First-principles data

The reaction Si2H6(g) → SiH3* + SiH3* (dissociative adsorption; SiH3 goes to the Sb atom and SiH3 to the Al atom) at two bonded surface atoms (bare Al and bare Sb) on clean AlSb(110) surface (in-plane supercell area 1.61 nm²) was studied in r2SCAN+rVV10 (remark: not checked against measurements), where its precursor-state adsorption energy before reaction (negative = bound) equals -0.67 eV and its reaction energy ΔE, separated reactants → product equals -0.85 eV. Within rev-vdW-DF2//r2SCAN+rVV10, the etch step F2(g) → F (on a further Ge) + F (on its neighbour Ge and a further Ge), with the surface's Ge-Ge parted (the first reaction of F2 near the Si-Ge back bond of (*Ge)2SiF2; once the site has reacted with 1 F2) on Si0.5Ge0.5(100)-(2×1) with one F per dimer atom (near the site: one Ge atom starts bonded to Si at 2.37, Ge at 2.43, Ge at 2.44, Ge at 2.44 Å, 1.22 nm² cell) (remark: not checked against measurements; one random arrangement of the alloy) is found to have an adsorption energy of the unreacted molecule (negative = exothermic) of -0.14 eV and a ΔE_rxn (separated reactants → product) of -4.48 eV. Within RPBE//r2SCAN+rVV10, the reaction O-Ge(OMe)3* + Sb(SiMe3)3 → O-Ge(OMe)2(Sb(SiMe3)2)* + SiMe3(OMe) (ligand swap with a co-reactant; following O-H* + Ge(OMe)4 → O-Ge(OMe)3* + MeOH; the grafted Ge is bonded to one O of the surface) on α-cristobalite SiO2(101) surface with a single-silanol density of 4.9 nm⁻² (in-plane supercell area 1.63 nm²) (remark: not checked against measurements) is found to have a precursor-state adsorption energy before reaction (negative = bound) of 0.62 eV, an energy of the separated products relative to the separated reactants of -0.73 eV, an energy of reaction from isolated reactants to isolated products, at the best site identified of -0.75 eV, a reaction energy from separated reactants to adsorbed products, before desorption of -0.59 eV and an E_des (product) of -0.14 eV. Within r2SCAN+rVV10, the reaction O-GaEt2* + O3 → O-GaEt(OOOEt)* (oxidant's insertion; following O-H* + GaEt3 → O-GaEt2* + C2H6; the grafted Ga is bonded to one O and one OH of the surface) on hydroxylated β-Ga2O3 substrate, (010) face, OH site density 5.8 nm^-2 (terminal) and 5.8 nm^-2 (bridging) (in-plane supercell area 1.37 nm²) (remark: not checked against measurements; an electron probably moves on adsorption; its electronic state is in doubt; the surface has already gained unpaired spins) is found to have a precursor-state adsorption energy before reaction (negative = bound) of -1.51 eV. Within rev-vdW-DF2//r2SCAN+rVV10, the reaction AsH3(g) + Cl* → AsH2* + HCl(g) (exchange with a surface group; the two bonds swap partners) at a surface Ge atom on (110) face of germanium capped with chlorine atoms (in-plane supercell area 1.36 nm²) (remark: not checked against measurements; includes the strain of a crowded layer) is found to have a precursor-state adsorption energy before reaction (negative = bound) of -0.27 eV, an energy of the separated products relative to the separated reactants of -0.28 eV, a reaction energy from separated reactants to adsorbed products, before desorption of -0.47 eV and an E_des (product) of 0.20 eV. The reaction O-H* + Hf(NMe2)4 → O-Hf(NMe2)3* + HNMe2 (first ligand exchange) on hydroxylated wurtzite ZnO(10-10), with 3.0 terminal OH, 3.0 bridging OH and 3.0 H2O per nm² (1.34 nm² cell) was studied in rev-vdW-DF2//r2SCAN+rVV10 (remark: not checked against measurements), where its precursor-state adsorption energy before reaction (negative = bound) equals -1.19 eV, its energy of the separated products relative to the separated reactants equals -1.38 eV, its energy of reaction from isolated reactants to isolated products, at the best site identified equals -1.43 eV and its reaction energy from separated reactants to adsorbed products, before desorption equals -1.37 eV. The etch step *HfBr + HBr(g) → *HfBr-Br + H (on 1 O), where Br is shared with Hf (HBr splitting its H-Br bond; once the site has reacted with 1 HBr) on bare monoclinic HfO2(001) (1.06 nm² cell) was studied in HSE06-D3(BJ)//r2SCAN+rVV10 (remark: not checked against measurements; the surface is metastable, as it has a lower form), where its adsorption energy of the unreacted molecule (negative = exothermic) equals -0.57 eV and its ΔE_rxn (separated reactants → product) equals -1.33 eV. Within rev-vdW-DF2//r2SCAN+rVV10, the etch step Cl2(g) → Cl (near the surface, with no covalent bond to it) + Cl (on the site's own Si), with the surface's Si-Cl parted, which frees Cl, where Cl isn't free, but shares its unpaired electron with Cl, 2.6 Å away (the first reaction of Cl2 near the Si-N back bond (to *N) of (*N)2(*NH)SiCl) on Cl/NH-terminated β-Si3N4(0001) (6.0 Cl/nm², 6.0 NH/nm²) (1.50 nm² slab cell) (remark: not checked against measurements) is found to have an adsorption energy of the unreacted molecule (negative = exothermic) of -0.18 eV and a ΔE_rxn (separated reactants → product) of 1.87 eV. The reaction AsCl3(g) → AsCl2* + Cl* (dissociative adsorption) at neighbouring atoms of two dimers in one row (bare Si and bare Si) on hydrogen-passivated (2×1) reconstruction of the silicon (001) surface, outside the reaction site (in-plane supercell area 2.36 nm²) was studied in ωB97M-V//r2SCAN+rVV10 (remark: not checked against measurements), where its precursor-state adsorption energy before reaction (negative = bound) equals -0.80 eV and its reaction energy ΔE, separated reactants → product equals -3.85 eV. The reaction BH3(g) → BH2* + H* (dissociative adsorption) at the two atoms of one dimer (bare C and bare C) on diamond(001)-2×1 with H on all other surface sites (in-plane supercell area 1.01 nm²) was studied in ωB97M-V//r2SCAN+rVV10 with a CCSD(T) cluster correction (remark: not checked against measurements), where its precursor-state adsorption energy before reaction (negative = bound) equals -0.11 eV and its reaction energy ΔE, separated reactants → product equals -3.65 eV. Within ωB97M-V//r2SCAN+rVV10, the ligand transfer F* + SiHCl(CH3)2 → Cl* + SiHF(CH3)2, which hands Cl to a top Sc atom (originally bonded to 5 F) on ScF3(100), fivefold site (1.62 nm² slab cell) (remark: not checked against measurements) is found to have an adsorption energy of the unreacted molecule (negative = exothermic) of -1.03 eV, a ΔE (separated reactants → separated products) of -0.39 eV, a reaction energy from the separated reactants to the adsorbed products, before desorption of -1.10 eV and a reaction energy of the product desorption step of 0.71 eV. The ligand transfer F* + SiCl3(CH3) → Cl* + SiFCl2(CH3), which hands Cl to a top Zr atom (originally bonded to 5 F and 3 O) on m-ZrO2(-111) fluorinated to 18.0 F per nm² (1.33 nm² slab cell) was studied in RPBE//r2SCAN+rVV10 (remark: not checked against measurements; the starting site has a lower form; the surface is metastable, as it has a lower form), where its adsorption energy of the unreacted molecule (negative = exothermic) equals 0.33 eV, its ΔE (separated reactants → separated products) equals 0.10 eV, its reaction energy from the separated reactants to the adsorbed products, before desorption equals 1.49 eV and its reaction energy of the product desorption step equals -1.39 eV. Within rev-vdW-DF2//r2SCAN+rVV10, the reaction NH3(g) + Cl* → NH2* + HCl(g) (exchange with a surface group; the molecule's H atom bonds to the surface group's Cl atom, and the rest of the molecule stays on the surface) at a surface In atom on otherwise clean InN(10-10) surface (H on an adjacent N, 1.61 nm² surface cell) (remark: not checked against measurements) is found to have a precursor-state adsorption energy before reaction (negative = bound) of -1.57 eV and an energy of the separated products relative to the separated reactants of 0.88 eV. Within r2SCAN+rVV10, the reaction AlMe2(OiPr) → AlMe(OiPr)* + Me* (dissociative adsorption) on Al(111) surface, no adsorbates or surface termination groups (in-plane supercell area 1.10 nm²) (remark: not checked against measurements) is found to have a precursor-state adsorption energy before reaction (negative = bound) of -1.61 eV, a reaction energy ΔE, separated reactants → product of -1.07 eV and a reaction energy for the lowest-energy site found, from separated reactants to product of -1.25 eV. Within ωB97M-V//r2SCAN+rVV10, the ligand transfer F* + B(OCH3)3 → OCH3* + BF(OCH3)2, which hands OCH3 to a top La atom (originally bonded to 9 F) on LaF3(0001) facet (1.33 nm² slab cell) (remark: not checked against measurements) is found to have an adsorption energy of the unreacted molecule (negative = exothermic) of -1.28 eV and a reaction energy from the separated reactants to the adsorbed products, before desorption of -0.81 eV. Within ωB97M-V//r2SCAN+rVV10, the ligand transfer F* + HCOOH → HCOO* + HF, which hands HCOO to a top Al atom (originally bonded to 4 F and 2 O) on amorphous AlOF (1.39 nm² slab cell) (remark: not checked against measurements; one site of one small amorphous model; other bonds change too; the starting site has a lower form) is found to have an adsorption energy of the unreacted molecule (negative = exothermic) of -1.93 eV and a reaction energy from the separated reactants to the adsorbed products, before desorption of -0.27 eV. Within HSE06-D3(BJ)//r2SCAN+rVV10, the reaction Te(C2H5)2(g) → TeC2H5* + C2H5* (dissociative adsorption; TeC2H5 goes to the Sb atom and C2H5 to the Ga atom) at two bonded surface atoms (bare Ga and bare Sb) on clean GaSb(110) (1.58 nm² cell) (remark: not checked against measurements) is found to have a precursor-state adsorption energy before reaction (negative = bound) of -1.64 eV, a reaction energy ΔE, separated reactants → product of -0.96 eV and a reaction energy for the lowest-energy site found, from separated reactants to product of -1.83 eV. The reaction NH3 → NH2* + H* (dissociative adsorption) on rutile TiO2 (110) with no adsorbates (in-plane supercell area 1.15 nm²) was studied in RPBE//r2SCAN+rVV10 (remark: not checked against measurements; sensitive to the slab's thickness), where its precursor-state adsorption energy before reaction (negative = bound) equals -0.69 eV and its reaction energy ΔE, separated reactants → product equals 0.06 eV. Within r2SCAN+rVV10, the reaction Si3H8(g) → SiH(SiH3)2* + H* (dissociative adsorption; SiH(SiH3)2 goes to the Ge atom and H to the Sn atom) at the two atoms of one dimer (bare Ge and bare Sn) on hydrogen-passivated (2×1) reconstruction of the germanium (001) surface, outside the reaction site (in-plane supercell area 2.56 nm²) (remark: not checked against measurements) is found to have a precursor-state adsorption energy before reaction (negative = bound) of -0.61 eV and a reaction energy ΔE, separated reactants → product of -1.67 eV. Within r2SCAN+rVV10, the ligand transfer F* + SiCl3(CH3) → Cl* + SiFCl2(CH3), which hands Cl to a top In atom (originally bonded to 3 O and 3 F) on fluorinated bixbyite In2O3(111) with 3.4 F/nm² (1.78 nm² slab cell) (remark: not checked against measurements; the reagent may bind far more strongly at the surface's O) is found to have an adsorption energy of the unreacted molecule (negative = exothermic) of -0.51 eV. Within r2SCAN+rVV10, the etch step HCl(g) → Cl (on 1 Zn) + H (on 1 S), with the surface's Zn-S parted (HCl splitting its H-Cl bond, starting over Zn and S) on bare zinc-blende ZnS(110) (A_cell = 1.22 nm²) (remark: not checked against measurements) is found to have an adsorption energy of the pre-reaction complex (negative if exothermic) of -0.60 eV, a ΔE (separated reactants → product) of -0.23 eV and an energy of the same dissociation from the separated reactants to its lowest product found, which may be bonded otherwise than in the equation of -0.53 eV. The etch step *YCl + HCl(g) → *YCl-Cl + H (on 1 O) (HCl splitting its H-Cl bond; once the site has reacted with 1 HCl) on clean bixbyite-type Y2O3(111) (A_cell = 1.94 nm²) was studied in r2SCAN+rVV10 (remark: not checked against measurements), where its adsorption energy of the pre-reaction complex (negative if exothermic) equals -0.38 eV and its ΔE (separated reactants → product) equals -1.65 eV. The etch step CF3I(g) → CF2 (on 1 Ga) + F (on 1 Ga) + I (on 1 P) (CF3I breaking its C-I bond) on GaP (110) surface, no adsorbates (1.25 nm² slab cell) was studied in r2SCAN+rVV10 (remark: not checked against measurements), where its adsorption energy of the unreacted molecule (negative = exothermic) equals -0.64 eV and its ΔE_rxn (separated reactants → product) equals -0.53 eV. The etch step NF3(g) → 3 F (each on 1 Ga) + N (on 1 N), which frees N2, with the surface's Ga-N formed, and Ga-N and Ga-N parted (NF3 breaking its N-F bond) on bare (10-10)-oriented GaN substrate (A_cell = 0.99 nm²) was studied in r2SCAN+rVV10 (remark: not checked against measurements), where its adsorption energy of the pre-reaction complex (negative if exothermic) equals -0.42 eV and its ΔE (separated reactants → product) equals -8.16 eV. Within r2SCAN+rVV10, the reaction SiCl4 → SiCl3* + Cl* (dissociative adsorption) on bare α-Al2O3(0001) (1.37 nm² cell) (remark: not checked against measurements) is found to have an energy of adsorption of the unreacted species (exothermic taken as negative) of -0.71 eV, a product energy relative to the isolated reactants of -1.95 eV and a reaction energy referenced to the separated reactants, for the most favorable site found of -2.22 eV. The reaction O-ZnEt* + H2O → O-Zn(OH)* + C2H6 (co-reactant's ligand exchange; following O-H* + ZnEt2 → O-ZnEt* + C2H6; the grafted Zn is bonded to one O and one OH of the surface) on hydroxylated rutile SnO2(110) with 4.7 terminal and 4.7 bridging OH groups per nm² (in-plane supercell area 1.29 nm²) was studied in r2SCAN+rVV10 (remark: not checked against measurements; sensitive to the slab's thickness), where its precursor-state adsorption energy before reaction (negative = bound) equals -0.92 eV and its energy of reaction from isolated reactants to isolated products, at the best site identified equals -0.53 eV.